Calculated properties

DFT-HSE06 predicts that a neutral Sc-on-In antisite (site 1 of 2) in trigonal yttrium scandium indium nitride (YSc₃In₂N₆) [P3m1] (48-atom supercell) has a computed widest gap near the Fermi level of 1.574 eV and a computed gap between filled and empty levels of 1.574 eV. PBEsol+D3(BJ) gives the (100) surface of SnGe2 [C2/m] (6.3 Å film, hydrogen-capped) a computed band gap of 0.86 eV. optB86b-vdW gives rhombohedral Ba-Pd-Ag-Zn compound BaPdAgZn [R3m] (remark: doubtful: it includes the strain energy of another functional's geometry) an energy of formation of -0.40 eV/atom. DFT-r2SCAN gives the (001) surface plane of orthorhombic calcium thiosilicate [Fddd] (11.2 Å thick film) an ionization energy of 6.30 eV. HSE12s gives the (110) surface plane of monoclinic titanium vanadium nitride (Ti₃V₂N₄) [C2/m] (11.1 Å thick film) a work function of 3.94 eV. DFT-PBEsol predicts that the (112̄0) surface plane of hexagonal ScSH [P6̄m2] (3.5 Å thick film) has an electron affinity of 5.52 eV. r2SCAN+rVV10 predicts that Hf6ZrNbN8 [P3m1] has a density of states within about 0.4 eV of the Fermi level of 0.246 states/eV per atom. DFT-PBEsol predicts that the (001) surface plane of orthorhombic La-Ir-In compound LaIrIn₂ [Cmcm] (12.2 Å thick film) has a surface energy of 1.19 J/m2. B3PW91 gives tetragonal thallium cobalt chloride (Tl₃CoCl₅) [I4/mcm] a computed widest gap near the Fermi level of 3.759 eV, a computed gap between filled and empty levels of 3.759 eV and a largest spin moment on one atom of 2.601 μB. DFT-PBEsol predicts that La2AuGe [P4/mmm] has a lowest optical phonon at the zone centre (negative if imaginary) of 56.31 cm⁻¹. DFT (LDA) gives Al2PAs [P-1] a density of states within about 0.4 eV of the Fermi level of 0.217 states/eV per atom. DFT-HSE06 gives monoclinic Hg₂MgSTe₂ [Cm] a lattice constant a of 14.75 Å, a lattice constant b of 4.478 Å and a lattice constant c of 6.250 Å.